{"formula": "LaYNb₂O₈", "sg": "C2, No. 5", "case": "neutral V(O) (site 1 of 4), 24-atom supercell, elemental reference states", "xc": "PBE", "formation energy [eV]": 5.69}
{"formula": "CuNi3", "sg": "Pm-3m", "case": "(111) surface, 4.0 Å film", "xc": "PBE", "density of states within about 0.2 eV of the Fermi level [states/eV per atom]": 1.339, "spin polarisation near the Fermi level [%]": -67.49, "largest spin moment on one atom [μB]": 0.587}
{"formula": "PbCdHgSeTe₂", "sg": "Cm, No. 8", "xc": "LAK", "calculated band gap [eV]": 0.98}
{"formula": "W₂S₃Te", "sg": "P3m1, No. 156", "case": "neutral Teᵢ, 24-atom supercell, elemental reference states", "xc": "PBE+D3(BJ)", "formation energy [eV]": 4.94}